Q: What does LDA+U give for Se substituting for Te in MnTe (I-4m2) (1 in 16)?
A: The total magnetic moment per cell is 0.000 μB and the largest single-site spin moment (m_max) is 4.434 μB.

Q: What does SCAN give for Nb2RhAl3 (P63/mmc)?
A: The volume is 15.2 Å^3/atom.

Task: estimate the r2SCAN result for a slab cut parallel to the (001) plane of MgZrN2 (~11 Å slab cut parallel to {11-20} of the hexagonal parent structure, with Cd occupying the outermost Mg sites).
Answer: valence band maximum below the vacuum level 4.05 eV

Task: estimate the PET-OMAD-S (machine-learned potential) result for a Ca2Ag(110) slab (Pnma, no. 62) (3.5 Å thick film).
Answer: specific surface energy 0.57 J/m2

Q: What does HSE06 give for a slab cut parallel to the (101) plane of Ru2PtAl3 (approx. thickness: 11 Å, orientation: {310} (parent cubic basis), substitution: Si for outermost Al)?
A: The computed band-gap energy is 0.00 eV.

Task: estimate the PBEsol+SOC result for a rock-salt CrN(001) slab (6.1 Å thick film) (remark: not the ground state).
Answer: density of states within about 0.2 eV of the Fermi energy 0.776 states/eV per atom, largest single-site spin moment (m_max) 1.964 μB and largest orbital moment magnitude on any atom 0.032 μB

Task: estimate the MS1 result for P_S (3-fold site) in Sb2S2Se (C2/m, no. 12) (site fraction 1/12) (remark: doubtful: it includes the strain energy of another functional's geometry).
Answer: energy of substitution 1.54 eV

Q: What does Stillinger-Weber (force field) give for Hg3Zn3S4Te2 (Cm, no. 8)?
A: The bulk modulus is 73 GPa.